Calculated properties

RPBE//rev-vdW-DF2 gives the reaction HCl* → Cl* + H* on Mo(110) precovered with 5.3 C per nm² (1.12 nm² cell) (remark: not checked against measurements; an adsorbed state may be short-lived; the surface itself rearranges; the layer rearranges into a lower form than its reference; the layer has a lower arrangement that the search missed) an energy of reaction with all species adsorbed separately of -2.50 eV.

rev-vdW-DF2 gives the reaction SiH* → H* + Si* on Ru(0001) precovered with 11.8 O per nm² (1.02 nm² cell) (remark: not checked against measurements) an energy of reaction with all species adsorbed separately of 0.39 eV.

rev-vdW-DF2 predicts that the reaction Rh(CH2CHCH2)3* → Rh(CH2CHCH2)2* + CH2CHCH2* on Rh(211) (remark: this method puts whole depositions too far uphill) has an energy of reaction with all species adsorbed separately of -1.31 eV.

r²SCAN+rVV10//rev-vdW-DF2 predicts that the reaction CuCl* + SiH3* → Cu* + SiH3Cl* on Cu(111) (remark: this method puts whole depositions too far uphill) has an energy of reaction with all species adsorbed separately of 0.64 eV.

ωB97M-V//r²SCAN+rVV10 predicts that the reaction O-H* + PH2(tBu) → O-PH2* + isobutane (PH2(tBu) = (tert-butyl)phosphine) on amorphous SiO2 with 4.1 OH per nm² (1.45 nm² cell) (remark: not checked against measurements; one patch of a glass that a learned potential made; the slab has a lower form) has an energy of the separated products relative to the separated reactants of -0.40 eV.